First-principles data

* La₆InGa₂ (space group Immm): DFT (r2SCAN) formation energy -0.5 eV per atom
* Sr₄Nb₂O₉ (space group P1): DFT (r2SCAN) formation energy -3.1 eV per atom
* CsAmTe2 (space group R-3m): r2SCAN+rVV10 formation energy -1.4 eV per atom
* CaSbO₂At (space group Cmcm): DFT (r2SCAN) formation energy -1.9 eV per atom
* Y₃Mg₃Cu₂Au (space group P6̄2m): DFT (r2SCAN) formation energy -0.4 eV per atom
* Ca₃Pd₁₂Bi (space group P4/mmm): DFT (r2SCAN) formation energy -0.5 eV per atom
* TlCoS4 (space group P-1): r2SCAN+rVV10 formation energy -0.3 eV per atom
* K₄U₅O₁₅(TeO₃)₂ (space group P1̄): DFT (r2SCAN) formation energy -2.7 eV per atom
* CaMgIr (space group P6̄2m): DFT (r2SCAN) formation energy -0.3 eV per atom
* Chinese purple (BaCuSi₂O₆) (space group I4₁/acd): r2SCAN+U formation energy -2.8 eV per atom
* Cs2Cd3ScF12 (space group R-3m): DFT (r2SCAN) formation energy -2.9 eV per atom
* Sc₃SbN₂ (space group P6₃/mmc): DFT (r2SCAN) formation energy -1.7 eV per atom
* YCuS₂ (space group P2/m): DFT (r2SCAN) formation energy -1.6 eV per atom
* CaPbCu₂F₈ (space group I4̄): DFT (r2SCAN) formation energy -2.6 eV per atom
* C₁₀H₈Cl₂N₂O₂ (space group Cc): r2SCAN+rVV10 formation energy -0.2 eV per atom
* CuGe₁₂Si₁₆P₃ (space group P1): DFT (r2SCAN) formation energy 0.0 eV per atom
* Tl₄La₃NpS₈ (space group R3̄m): r2SCAN+rVV10 formation energy -1.7 eV per atom
* EuZnGeS₄ (space group Fddd): DFT (r2SCAN) formation energy -1.1 eV per atom
* LiZr₄S₈ (space group F4̄3m): DFT (r2SCAN) formation energy -1.8 eV per atom
* CaAg₂As₂ (space group I4/mmm): DFT (r2SCAN) formation energy -0.5 eV per atom
* C₃₆H₃₀Ge₂O₂ (space group P1̄): r2SCAN+rVV10 formation energy 0.0 eV per atom
* ScIrPtZn (space group Pmmm): DFT (r2SCAN) formation energy -0.9 eV per atom
* Ba₂ScP₂ (space group Ibam): r2SCAN+rVV10 formation energy -1.3 eV per atom
* NiCu₅Al₂ (space group P4/mmm): DFT (r2SCAN) formation energy -0.2 eV per atom